tetragonal BaTiO$_{3}$ (space group P4mm) / r²SCAN (remark: doubtful: two programs disagree under PBEsol) / longest distance from Ti to its first shell of neighbours: 2.289 Å
MgScTiCSn (space group Pmmm), under uniaxial strain of +1.5% in the [010] direction / r²SCAN / longest distance from Ti to its first shell of neighbours: 2.133 Å / mean transverse strain: -0.235 %
C54 TiSi$_{2}$, (010) biaxial strain, ε = -1% / r²SCAN / longest distance from Ti to its first shell of neighbours: 2.779 Å / strain normal to the (010) plane: 0.133 %
Ti$_{2}$W (space group I4/mmm), (001) biaxial strain, ε = +3% / r²SCAN (remark: doubtful) / longest distance from Ti to its first shell of neighbours: 3.320 Å
Ti$_{3}$Ru (space group Immm), (001) biaxial strain, ε = +1% / r²SCAN / longest distance from Ti to its first shell of neighbours: 3.329 Å / strain normal to the (001) plane: -0.755 %
Ti$_{6}$HfNb$_{2}$In$_{3}$ (space group Cmmm), (001) biaxial strain, ε = -1.2% / r²SCAN / longest distance from Ti to its first shell of neighbours: 3.594 Å / strain normal to the (001) plane: 1.540 %